Simulation summary

* WMoSe2Te2, 2D sheet: HISS computed largest energy gap near the Fermi level 1.708 eV, computed highest occupied to lowest unoccupied eigenvalue gap 1.708 eV
* orthorhombic LuCuPbSe3 (lutetium copper lead selenide) (Cmcm), Zr_Lu center, sublattice concentration 1/6: PBE0 (remark: doubtful) computed largest energy gap near the Fermi level 1.060 eV, computed highest occupied to lowest unoccupied eigenvalue gap 1.060 eV, cell spin magnetic moment 1 Bohr magnetons, maximum local spin moment 0.423 Bohr magnetons
* scheelite calcium tungsten oxide, vanadium-on-Ca substitution, sublattice concentration 1/8: HSE06 hybrid DFT computed largest energy gap near the Fermi level 3.001 eV, computed highest occupied to lowest unoccupied eigenvalue gap 3.001 eV, cell spin magnetic moment 3 Bohr magnetons, maximum local spin moment 2.409 Bohr magnetons
* monoclinic YBiCl6 (yttrium bismuth chloride) (C2), S_Cl center (site 2 of 3), sublattice concentration 1/24: DD-r2SCANH (remark: doubtful) computed largest energy gap near the Fermi level 3.495 eV